Calculated properties

According to HSE06@PBE, Pb8S7Se (Fmm2) has a calculated minimum direct band gap of 1.513 eV.

According to HSE06 hybrid DFT, hexagonal sodium antimonide has a calculated minimum direct band gap of 1.027 eV. In experiments on it, the band gap is 1.1 eV (hexagonal, Na3As type, n-type).

According to GFN1-xTB (tight binding), B2NAs (P-4m2) has a calculated minimum direct band gap of 2.299 eV.

At the HSE06@PBE level, Al3Ta3N8 (P-6) (at 10 GPa) shows a calculated minimum direct band gap of 3.003 eV.

At the GW (G0W0@LDA) level, cubic cesium lead triiodide shows a calculated minimum direct band gap of 2.010 eV.

At the HSE06 hybrid DFT level, Rb4Pd3Ni3S8 (C2) (+2% biaxial strain in the (001) plane, other dimensions held) shows a calculated minimum direct band gap of 2.458 eV.

At the r²SCAN0 level, Sc2InAlN4 (Pmmm) (+1.5% biaxial strain in the (001) plane, other dimensions held) shows a calculated minimum direct band gap of 3.019 eV.

At the mBJ level, Cu2GaAlS4 (I-4) (+2.25% biaxial strain in the (001) plane) shows a calculated minimum direct band gap of 1.626 eV.